Within GGA-PBEsol, the point defect Lu$_\text{La}$ in double perovskite NaLaFeWO$_6$ (1 in 4) is found to have a mean density of states in a window of roughly ±0.4 eV centred on E$_F$ of 0.265 states/eV per atom, a spin polarization near the Fermi level of -99.63 %, a M$_{tot}$ per cell of 16 μB and a largest single-site spin moment (m$_{max}$) of 3.473 μB.
Within WC, Y4BiTe3 [Cmmm] is found to have a mean density of states in a window of roughly ±0.4 eV centred on E$_F$ of 0.508 states/eV per atom.
The point defect Lu$_\text{Sc}$ in Sc$_2$Pt$_5$Ge [#55] (1 in 8) was studied in GGA-PBEsol, where its mean density of states in a window of roughly ±0.4 eV centred on E$_F$ equals 0.530 states/eV per atom.
Within GGA-PBEsol, the neutral point defect v$_\text{Ir}$ (site 2 of 2) in CrIr$_3$ [#59] (32-atom cell) is found to have a mean density of states in a window of roughly ±0.4 eV centred on E$_F$ of 0.900 states/eV per atom.